* Pt4ZnAl3 [I4/mmm]: DFT-r2SCAN Pt 5d projected DOS at the Fermi level (states/eV per Pt atom) 0.28, Zn 3d projected DOS at the Fermi level (states/eV per Zn atom) 0.008, Al 3p projected DOS at the Fermi level (states/eV per Al atom) 0.28
* MgPd<sub>5</sub>Au<sub>6</sub> [Immm]: DFT-r2SCAN Pd 4d projected DOS at the Fermi level (states/eV per Pd atom) 0.29, Au 5d projected DOS at the Fermi level (states/eV per Au atom) 0.11
* CaMg4Zn2 [Cmmm]: DFT-r2SCAN Ca 3d projected DOS at the Fermi level (states/eV per Ca atom) 0.63, Zn 3d projected DOS at the Fermi level (states/eV per Zn atom) 0.005
* Ti2Zn3Ga3 [Pmmm]: DFT-r2SCAN Ti 3d projected DOS at the Fermi level (states/eV per Ti atom) 0.88, Zn 3d projected DOS at the Fermi level (states/eV per Zn atom) 0.011, Ga 4s projected DOS at the Fermi level (states/eV per Ga atom) 0.010, Ga 4p projected DOS at the Fermi level (states/eV per Ga atom) 0.13